formula  symmetry  theory  remark  result  experiment
CrVN₂  P4/mmm  r2SCAN  -  mass density 6.09 g cm⁻³; formation energy ΔE_cp relative to the most competing phases 93 meV per atom; energy of cohesion 5.45 eV atom⁻¹; N(E_F) 0.46 per eV per atom  -
K₂Pb₂Ge₂O₉  Cmcm  r2SCAN  -  net spin moment 0.0 μB per atom  -
dicalcium stannide  P6̄2m  r2SCAN  -  mass density 3.40 g cm⁻³; formation energy ΔE_cp relative to the most competing phases 30 meV per atom; energy of cohesion 3.21 eV atom⁻¹  Ca2Sn (Pnma): density = 3.47 g/cm³ (single crystal, 273 K)
Cs₄CuO₄  C2/m  r2SCAN  the magnetic order is undecided  max. atomic moment 0.23 μ_B; volume magnetization μ_0M 0.05 T; E(lowest non-FM order) − E(FM) 0.0 meV per magnetic atom  -
Ru₂O₅  C2/c  r2SCAN+rVV10  -  max. atomic moment 0.95 μ_B; volume magnetization μ_0M 0.00 T; absolute DOS spin polarization at E_F 0.0 %; E(lowest non-FM order) − E(FM) -100 meV per magnetic atom  -
claudetite (arsenic trioxide)  P2₁/c  r2SCAN+D4  -  mass density 4.23 g cm⁻³; formation energy ΔE_cp relative to the most competing phases -124 meV per atom  density = 4.02 g/cm³ (monoclinic (claudetite II))
Ac₂HAsO₂  Imm2  HSE06  -  calculated band gap E_g 1.5 eV  -
ZnMnO3  R-3  PBE  -  mass density 5.55 g cm⁻³; formation energy ΔE_cp relative to the most competing phases 13 meV per atom; energy of cohesion 4.46 eV atom⁻¹  -
TlAlTe₂  I4/mcm  PBE  -  ΔE_f -0.5 eV atom⁻¹  -
MnPd₂O₄  I4₁/amd  r2SCAN+U  -  mean atomic volume 12 Å^3/atom  -
MnNiCuIn  F-43m  r2SCAN  -  max. atomic moment 3.91 μ_B; volume magnetization μ_0M 0.88 T; absolute DOS spin polarization at E_F 21 %; E(lowest non-FM order) − E(FM) 64 meV per magnetic atom  -
CaPt₂Ge  P6₃/mmc  r2SCAN+rVV10  -  mass density 10.84 g cm⁻³; formation energy ΔE_cp relative to the most competing phases 132 meV per atom; energy of cohesion 5.38 eV atom⁻¹; N(E_F) 0.46 per eV per atom  -
Li₂MnCl₄  I4/mmm  r2SCAN+U+rVV10  -  net spin moment 0.0 μB per atom  -
iron tetrafluoride  Cmce  HSE06  -  decrease in HSE06 E_g on switching to the FM configuration 1.16 eV; FM-state bandgap (HSE06) 1.94 eV  -
Gd₂YbMg₂  I4/mmm  PBE  -  mass density 6.03 g cm⁻³; energy of cohesion 2.47 eV atom⁻¹; N(E_F) 1.26 per eV per atom  -
NaTl2YF6  Fm-3m  r2SCAN  -  mass density 6.17 g cm⁻³; formation energy ΔE_cp relative to the most competing phases 41 meV per atom; energy of cohesion 4.58 eV atom⁻¹  -